Computed values

When ScFe6Al6 intermetallic (Immm) is calculated with DFT-r2SCAN, the spin polarization of the current (negative for minority spin) is 26 %, the minimum plasma frequency over all directions is 2.29 eV, the ħω_p (largest principal component) is 4.75 eV, the resistivity scaling figure of merit ρ0 × λ is 18.0 10⁻¹⁶ Ω m², the ρ0λ along the optimal transport axis is 9.7 10⁻¹⁶ Ω m² and the ρλ along the worst axis is 33.6 10⁻¹⁶ Ω m².

We ran DFT-HSE06 on Ag2HgSnTe4 (I-42m) and found that its average volume per atom is 34.0 Å3/atom.